Computed values

- gas-phase reaction CoCp(CO)2 + Si(OCH3)(OSiH3)3 → Co(CH3O)(CO)2 + Si(OSiH3)3(cyclo[CHCHCHCHCH]), second reactant: a molecular model of a methoxy group; surface modeled: silica: PBE0-D3(BJ)//ωB97X-D3(BJ) (remark: not checked against measurements; a lower saddle may exist) enthalpy of the transition state at 298 K relative to the separated reactants for step 1 of 2 on the triplet pathway 144.6 kJ mol⁻¹
- hydrogen-terminated silicon (100)-(2×1) with one hydrogen atom at each end of every dimer, band of the symmetric C-H stretch of CH3 bonded to C (6 modes per cell) at the reacting site after the step Si-H* + Mo(NtBu)2(NMe2)2 → Si-Mo(NtBu)2(NMe2)* + HNMe2, 1.2 nm² cell: DFT-PBEsol (remark: not checked against measurements; the product may have lower forms; rough, from few k-points) IR intensity per cell summed over both in-plane directions 130 km/mol
- 4H-SiC(0001) with one OH on every top-layer Si atom, ordered monolayer of the silanetriol C12H12O3Si (O-H* + R-Si(OH)3 → O-Si(OH)2R* + H2O, R = biphenyl-4-yl), 4.07 molecules per nm², 2 per cell: r2SCAN+rVV10 on rev-vdW-DF2 geometries (remark: not checked against measurements; on the hexagonally stacked one of this polytype's two terraces; the silanes aren't cross-linked) SAM formation energy per molecule vs the unfunctionalized surface and gas-phase precursor (negative if exothermic) -0.82 eV
- H_i in a-In-Ga-Zn-O (In:Ga:Zn = 1:3:6), 154-atom sample no. 1: DD-PBE0 + transition-state theory with r2SCAN prefactors (remark: a learned potential made the glass; the activation energy is too high, to judge by measurements) lg(D / cm² s⁻¹) at 100 °C for q = +1 -17.0, lg(D / cm² s⁻¹) at 200 °C for q = +1 -13.7, lg(D / cm² s⁻¹) at 300 °C for q = +1 -11.6, lg(D / cm² s⁻¹) at 400 °C for q = +1 -10.1